Simulation summary

Bi2PtNiO8 in P2/m, point defect Zr_Bi, 1 in 4 by PBEsol (remark: doubtful: the cells may be in different spin or electronic states, so their differences needn't come from the stated change) => DOS within ~0.4 eV of EF 0.379 states/eV per atom, spin polarization near the Fermi level -1.07 %, total spin moment ms of the cell 1.29 μB, max. atomic spin moment ms 0.720 μB
Zr4SiC2 in Cmcm, B substituting for C, 1 in 8 by r²SCAN+SOC => DOS within ~0.4 eV of EF 0.469 states/eV per atom
MnB in Cmcm, Ti substituting for Mn, 1 in 12 by AM05 => DOS within ~0.4 eV of EF 0.660 states/eV per atom, spin polarization near the Fermi level 23.85 %, total spin moment ms of the cell 17.05 μB, max. atomic spin moment ms 1.654 μB
Pd6YCa in P4/mmm, point defect La_Ca, 1 in 4 by PBEsol => DOS within ~0.4 eV of EF 0.721 states/eV per atom
MnCrV4 in P4/mmm by mBEEF => DOS within ~0.4 eV of EF 0.877 states/eV per atom
Ag4Pt8Se15S in Pm by TM => DOS within ~0.4 eV of EF 0.474 states/eV per atom
Cu3AsS2Se2 in Fmm2 by SOGGA => DOS within ~0.4 eV of EF 0.326 states/eV per atom
SnGa2La2 in P4/mbm, neutral point defect V_Sn, 30-atom cell by HSE03 => DOS within ~0.4 eV of EF 0.571 states/eV per atom